Calculated properties

## K4NdEr3Se8 in R-3m
r2SCAN+rVV10 results
m_h* (ab plane): 0.50 m0
hole effective mass along [001]: 2.9 m0

## Cs2DyLuS4 in P-3m1
r2SCAN+rVV10 results
m_h* (ab plane): 0.75 m0
hole effective mass along [001]: 16 m0

## Rb3HfF7 in Cm
r²SCAN results
hole mass along the b-axis: 24 m0
valence-band hole effective mass at an angle of 9° to a: 25 m0

## Ru2O5 in C2/m
r²SCAN results
valence-band hole effective mass at an angle of 7° to a: 0.97 m0
hole mass along the b-axis: 1.5 m0
hole effective mass at 7° from the normal to the ab plane: 3.1 m0

## tin diiodide (SnI2) in P6_3mc
r2SCAN+rVV10 results
m_h* (ab plane): 1.4 m0
hole effective mass along [001]: 0.55 m0

## Ga2VI8 in C2/m
r2SCAN+U+rVV10 results
hole mass along the b-axis: 2.9 m0
hole effective mass m_h* at 21° to the [101] axis: 7.5 m0

## Li2AgZrF8 in I-4
r²SCAN results
m_h* (ab plane): 16 m0
hole effective mass along [001]: 22 m0

## C8H10ClN3O in P-1
r2SCAN+rVV10 results
hole effective mass m_h* at 16° to the [1−10] axis: 6.7 m0
valence-band hole effective mass at an angle of 24° to a: 16 m0

## SrCu2SiS4 in I-42m
r²SCAN results
m_h* (ab plane): 0.85 m0
hole effective mass along [001]: 0.78 m0

## Lu2GeO5 in Pnma
r²SCAN results
hole mass along the b-axis: 1.7 m0
hole effective mass along [001]: 2.5 m0

## Rb2CuClF3 in Aea2
r²SCAN results
a-axis hole effective mass: 3.8 m0
hole mass along the b-axis: 3.9 m0

## ordered BaSe0.75S0.25 in Cmmm
r2SCAN+rVV10 results
a-axis hole effective mass: 0.81 m0
hole mass along the b-axis: 0.86 m0
hole effective mass along [001]: 0.88 m0

## Rb2CoTiS4 in Fddd
r2SCAN+rVV10 results
a-axis hole effective mass: 1.9 m0
hole mass along the b-axis: 8.9 m0
hole effective mass along [001]: 37 m0

## CsTlNiBr6 in P312
r2SCAN+U+rVV10 results
m_h* (ab plane): 2.5 m0

## C8H20I4N2Pb in P21/c
r2SCAN+rVV10 results
hole effective mass along [001]: 0.32 m0
hole mass along the b-axis: 0.32 m0
effective mass of holes normal to the (100) plane: 15 m0

## C14H19NO3 in P2_1
r2SCAN+rVV10 results
hole mass along the b-axis: 7.8 m0
m* of holes at 4° from the c-axis: 42 m0